Computed values

At the DFT-r2SCAN level, Sn (Fm-3m) shows a ⟨ε_2^inter⟩ (800–2500 nm) of 26.

According to DFT-r2SCAN, AlZnHf (P63/mmc, No. 194) has a ⟨ε_2^inter⟩ (800–2500 nm) of 19.

At the DFT-r2SCAN level, In3Ir2RhY3 (P-62m, No. 189) shows a ⟨ε_2^inter⟩ (800–2500 nm) of 44.

According to r2SCAN+rVV10, LaSb (lanthanum monoantimonide) (P4/mmm, No. 123) has a ⟨ε_2^inter⟩ (800–2500 nm) of 20.

At the DFT-r2SCAN level, Co4MnTi5 (P4/mmm, No. 123) shows a ⟨ε_2^inter⟩ (800–2500 nm) of 20.

At the DFT-r2SCAN level, Al8Ag4Ca (I4/mmm, No. 139) shows a ⟨ε_2^inter⟩ (800–2500 nm) of 51.

At the DFT-r2SCAN level, BaHg (Pm-3m) shows a ⟨ε_2^inter⟩ (800–2500 nm) of 22.

At the DFT-r2SCAN level, SnCoYLa2 (P4/mmm, No. 123) shows a ⟨ε_2^inter⟩ (800–2500 nm) of 26.

According to DFT-r2SCAN, Pd8Al2B (C2/m) has a ⟨ε_2^inter⟩ (800–2500 nm) of 39.

At the DFT-r2SCAN level, Cu2Pd3B (Cmmm, No. 65) shows a ⟨ε_2^inter⟩ (800–2500 nm) of 30.

According to DFT-r2SCAN, Zr2Ni3 (Fdd2) has a ⟨ε_2^inter⟩ (800–2500 nm) of 47.

According to DFT-r2SCAN, WSb2S (C2/m) has a ⟨ε_2^inter⟩ (800–2500 nm) of 12.

According to DFT-r2SCAN, Al3RhMg3Ge2 (P-62m, No. 189) has a ⟨ε_2^inter⟩ (800–2500 nm) of 16.

According to DFT-r2SCAN, InCuHf4 (P4/mmm, No. 123) has a ⟨ε_2^inter⟩ (800–2500 nm) of 30.

According to DFT-r2SCAN, CuS (F-43m) has a ⟨ε_2^inter⟩ (800–2500 nm) of 7.2.

At the DFT-r2SCAN level, Au6Ba2GeSi (C2/m, No. 12) shows a ⟨ε_2^inter⟩ (800–2500 nm) of 34.